Calculated properties

[r2SCAN] Cs4RuO4 [I4/m], (100) facet, 17.0 Å thick film (remark: not the ground state): magnetic moment = 0.22 μB/atom